Within PBEsol, Ag2AuSn in P3m1 is found to have a formation energy from the elements of 0.06 eV/atom.
ordered Hf0.75Zr0.25Se2 in P-42m was studied in PBEsol, where its formation energy from the elements equals -1.06 eV/atom.
Within PBE, CsInNb2O7 in P4/mmm is found to have a formation energy from the elements of -2.14 eV/atom.
Zn2Sc2O5 in P6_3/mmc was studied in SevenNet-0 (machine-learned potential), where its formation energy from the elements equals -2.56 eV/atom.
Within PET-OMat-S (machine-learned potential), Ti3CoSi3Ge in Pm is found to have a formation energy from the elements of -0.51 eV/atom.
Within PBE, Mn2CoNiGe2 in P-6m2 (remark: doubtful: it includes the strain energy of another functional's geometry) is found to have a formation energy from the elements of -0.18 eV/atom.
Within PBE+D3(BJ), MoReS2Se2 in P-6m2 is found to have a formation energy from the elements of -0.53 eV/atom.
ordered Cs0.5Li0.5Ta0.5Nb0.5O3 in R3m was studied in MACE-MPA-0 (machine-learned potential), where its formation energy from the elements equals -2.55 eV/atom.
Within LAK, HfNbN2 in P4/mmm (remark: doubtful: it includes the strain energy of another functional's geometry) is found to have a formation energy from the elements of -1.41 eV/atom.
Within MACE-MPA-0 (machine-learned potential), AlB7N8 in Imm2 (remark: doubtful: it includes the strain energy of another functional's geometry) is found to have a formation energy from the elements of -1.06 eV/atom.
Within PBE, LaTaP2Br2 in R-3m is found to have a formation energy from the elements of -0.53 eV/atom.
Within PBEsol, ordered Al0.5Ga0.5N in R-3m is found to have a formation energy from the elements of -0.74 eV/atom.
Ta3Co3Ge2Si in P-6 was studied in PBEsol, where its formation energy from the elements equals -0.50 eV/atom.
AuCuSn2 in C2/m was studied in PET-OMAD-S (machine-learned potential), where its formation energy from the elements equals -0.14 eV/atom.
Within PET-OMat-S (machine-learned potential), MgPbSSe in R3m is found to have a formation energy from the elements of -0.89 eV/atom.
ordered In0.5Ga0.5 in Pm-3m was studied in revPBE, where its formation energy from the elements equals 0.03 eV/atom.
LaLuO3 in P3m1 was studied in SevenNet-l3i5+D3(BJ) (machine-learned potential), where its formation energy from the elements equals -3.57 eV/atom.
Ba3HfPb2O9 in P4/mmm was studied in PBE, where its formation energy from the elements equals -2.23 eV/atom.
NbSnSe4 in P-3m1 was studied in PBE (remark: doubtful: it includes the strain energy of another functional's geometry), where its formation energy from the elements equals -0.53 eV/atom.
VHfCN in I-4m2 was studied in MS2 (remark: doubtful: it includes the strain energy of another functional's geometry), where its formation energy from the elements equals -1.01 eV/atom.
Within PBEsol, CdZn2Al2O6 in R3m (remark: doubtful: it includes the strain energy of another functional's geometry) is found to have a formation energy from the elements of -2.03 eV/atom.
Within r2SCAN, Pb2SnTiO6 in P4mm (started as Cm) (remark: doubtful: it includes the strain energy of another functional's geometry) is found to have a formation energy from the elements of -2.05 eV/atom.
Within PBEsol, In6AlN5As2 in R3m is found to have a formation energy from the elements of 0.03 eV/atom.
ordered GaTe0.25Se0.25S0.5 in P3m1 was studied in LDA, where its formation energy from the elements equals -0.54 eV/atom.